With WC, we obtain for Al substituting for Si in MoCoSi in F-43m (25% Al) a total spin moment ms of the cell of 0.000 μ_B and a maximum site-projected spin moment of 0.000 μ_B.
With optB86b-vdW, we obtain for Cu_Ca in cotunnite-type CaH2 in #62 (1 out of 8) (remark: doubtful: the moment doesn't fit the electron count, so bands are partly filled on this k-mesh) a total spin moment ms of the cell of 0.899 μ_B and a maximum site-projected spin moment of 0.273 μ_B.